SevenNet-0 (machine-learned potential) run on Ba3HfZr2As6 (space group C2/m), on the lattice of Ba3HfZr2P6 finished: shear modulus (Hill average) = 24.36 GPa, Young's modulus (Hill average) = 65.13 GPa, Poisson's ratio (Hill average) = 0.337, longitudinal speed of sound in a polycrystal = 3.879 km/s, transverse speed of sound in a polycrystal = 1.925 km/s, elastic Debye temperature = 217.9 K
BEEF-vdW run on RhTa5 (space group Cmmm, No. 65), under uniaxial strain of +2% in the [100] direction finished: energy relative to the unstrained cell = 2.913 meV/atom, uniaxial stress, positive in tension = 2.846 GPa
DFT (PBEsol) run on SnZn2SiO6 (space group R3, No. 146) finished: static permittivity = 18.0
r2SCAN+SOC run on Al3GaPd4La2 (space group P-4m2, No. 115), under uniaxial strain of -2.4% in the [001] direction finished: density of states within about 0.2 eV of the Fermi level = 0.572 states/eV per atom, uniaxial stress, positive in tension = -1.325 GPa
DFT (PBEsol) run on Pd2CoFe3 (space group C2/m, No. 12) finished: lattice constant a = 8.125 Å, lattice constant b = 3.723 Å, lattice constant c = 5.176 Å, density = 9.776 g/cm³, mean distance to the nearest neighbour = 2.551 Å, β of the conventional cell = 107.6 °
optB86b-vdW run on Mo2VSn2Te10 (space group P-3m1, No. 164) finished: theoretical band gap = 0.00 eV
PET-OMAD-S (machine-learned potential) run on GaHf3N2 (space group Immm, No. 71) (remark: without LO-TO splitting) finished: top optical phonon = 518 cm⁻¹
G0W0+BSE run on CaS2C2O6F6 (space group R-3, No. 148) finished: binding energy of the lowest direct exciton = 2.949 eV, energy of the lowest bright exciton = 8.183 eV, refractive index at 589 nm with excitons = 1.465
PET-OMat-S (machine-learned potential) run on In2B2PAs3 (space group Cm, No. 8) finished: energy of formation = 0.17 eV per atom
r2SCAN meta-GGA run on Au2Pd4PtIr (space group I4/mmm, No. 139) finished: theoretical band gap = 0.00 eV
rev-vdW-DF2 run on GeAsSe (space group Pnna, No. 52), ε_biax = +2.25% in the (001) plane, all other strains zero (remark: doubtful) finished: hole mass (harmonic mean over directions) = 0.930 m_e
HSE06+D3 run on C8H6Se2 (space group P2_1/c, No. 14), at 1 GPa finished: theoretical band gap = 3.15 eV
r2SCAN+D3(BJ) run on AuCl3 (space group P21/c), -1.5% uniaxial strain along [100], other dimensions held finished: energy relative to the unstrained cell = 0.654 meV/atom, uniaxial stress, positive in tension = -0.372 GPa
HSE06 hybrid DFT run on Pb6Ir7Y4 (space group Im-3m, No. 229), under uniaxial strain of -0.5% in the [001] direction finished: density of states within about 0.4 eV of the Fermi level = 0.295 states/eV per atom, energy relative to the unstrained cell = 0.343 meV/atom, uniaxial stress, positive in tension = -1.083 GPa
DFT (PBEsol) run on Sr2CrNbO6 (space group Fm-3m), spins ferromagnetic finished: energy of formation = -2.87 eV per atom
PET-MAD-S 1.6 (machine-learned potential) run on Pb2MoO4 (space group I4/mmm) finished: lowest optical phonon at the zone centre (negative if imaginary) = -87.69 cm⁻¹
DFT (PBEsol) run on ErAlSi2 (space group P-3m1) finished: volume = 19.0 Å³ per atom
HSE06 hybrid DFT run on WMoLa2N6 (space group R3, No. 146) finished: theoretical band gap = 2.02 eV
r2SCAN meta-GGA run on ScCuSeTe (space group R3m, No. 160) finished: elastic constant C33 = 65.83 GPa, elastic constant C44 = 5.29 GPa, Poisson's ratio (Hill average) = 0.412
DFT-LDA run on Sb4Al3PAs6 (space group R3m, No. 160) finished: density of states within about 0.4 eV of the Fermi level = 0.128 states/eV per atom
DFT (PBEsol) run on Pd5Sn2 (space group P4/mmm) finished: bulk modulus = 158 GPa
r2SCAN meta-GGA run on Ge3Sn4C3 (space group R3m, No. 160), at 5 GPa finished: density of states within about 0.2 eV of the Fermi level = 0.263 states/eV per atom
r2SCAN+D3(BJ) run on C2N2S2Se (space group Pnma, No. 62), +1.2% equibiaxial strain in (001) finished: hole mass (harmonic mean over directions) = 2.328 m_e, energy relative to the unstrained cell = 0.285 meV/atom, mean in-plane stress, positive in tension = 0.207 GPa
DFT (PBEsol) run on calcite-type InBO3, under uniaxial strain of +1% in the [1-100] direction finished: mean electron mass = 0.44 electron masses